Formula & Symmetry & Case & lab value & Theory & Calculated band gap [eV] \\
\hline
Ge3Si3N8 & #174 & - & - & HSE06@PBE & 4.50 \\
HfTiO4 (hafnium titanate) & #119 & at 5 GPa & HfTiO4 (orthorhombic, Pbcn): optical gap 3.42 eV (film, annealed, indirect allowed transition, XPS Hf:Ti 0.38:0.62, optical absorption) & DFT-HSE06 & 3.81 \\
WHfTe4 & - & sheet, on the lattice of WMoTe4 & - & revPBE & 0.00 \\
GeSi4C5 & #160 & at the lattice parameters of PbSi4C5 & - & optB88-vdW & 1.72 \\